Simulation summary

At the r2SCAN level, Al4GaPd4 [R-3m, rhombohedral] shows a formation energy of -0.8 eV/atom.